Calculated properties

pristine W(110), bis(ethylbenzene)molybdenum adsorbed on a full inhibitor layer of bis(dimethylamino)dimethylsilane (bound by SiMe2(NMe2)2 → SiC4H12N* + C2H6N*; 1.3 per nm²), less one molecule per cell,, 1.48 nm² cell
functional: r2SCAN+rVV10
remark: not checked against measurements; a structure isn't fully relaxed; crowded by its periodic images
molecular adsorption energy (negative if bound): -3.01 eV

NH₂/NH-terminated amorphous Si₃N₄ (4.3 NH₂/nm², 4.3 NH/nm²), (1,3-cyclohexadiene)(p-cymene)ruthenium adsorbed on a full inhibitor layer of acetylacetone (enol) (bound by Hacac + NH2* → C5H7O2* + NH3; 3.4 per nm²), less one molecule per cell,, 1.16 nm² cell
functional: optB88-vdW//r2SCAN+rVV10
remark: not checked against measurements; crowded by its periodic images; one patch of a glass that a learned potential made; the slab has a lower form
molecular adsorption energy (negative if bound): -1.16 eV

amorphous HfO₂ with 6.7×10¹⁴ OH/cm², HfCl4 adsorbed on a full inhibitor layer of HCOOH (bound by HCOOH + OH* → CHO2* + H2O; 6.7 per nm²), less one molecule per cell,, 1.19 nm² cell
functional: rev-vdW-DF2//r2SCAN+rVV10
remark: not checked against measurements; one patch of a glass that a learned potential made
molecular adsorption energy (negative if bound): -1.08 eV

dried amorphous SiO₂ with 1.4 × 10¹⁴ free OH/cm² and strained, exposed surface Si, Ge2H6 adsorbed, 1.45 nm² cell
functional: r2SCAN+rVV10
remark: not checked against measurements; one patch of a glass that a learned potential made; the slab has a lower form
molecular adsorption energy (negative if bound): -0.52 eV

amorphous Al₂O₃ with 7.2×10¹⁴ OH/cm², tricarbonyl(trimethylenemethane)ruthenium adsorbed, 1.11 nm² cell
functional: optB88-vdW//r2SCAN+rVV10
remark: not checked against measurements; one patch of a glass that a learned potential made; the slab has a lower form
molecular adsorption energy (negative if bound): -0.90 eV

bare TiN(100), RuO4 adsorbed on a full inhibitor layer of 1,2,4-triazole (bound by triazole → C2H2N3* + ½ H2; 5.6 per nm²), 1.78 nm² cell
functional: r2SCAN+rVV10
remark: not checked against measurements
molecular adsorption energy (negative if bound): -0.53 eV

Si0.5Ge0.5(100)-(2×1), with one H on each dimer atom, (dimethylamino)trimethylsilane adsorbed, 1.22 nm² cell
functional: optB88-vdW//r2SCAN+rVV10
remark: not checked against measurements; one random arrangement of the alloy
molecular adsorption energy (negative if bound): -0.62 eV

pristine Ru(0001), bis(ethylcyclopentadienyl)ruthenium adsorbed on a full inhibitor layer of benzotriazole (bound by benzotriazole → C6H5N3*; 1.9 per nm²), less one molecule per cell,, 1.57 nm² cell
functional: optB88-vdW//r2SCAN+rVV10
remark: not checked against measurements
molecular adsorption energy (negative if bound): -1.23 eV